Simulation summary

tetragonal CaY2AlO in P4/mmm | HSE | density of states within about 0.4 eV of the Fermi energy 0.362 states/eV per atom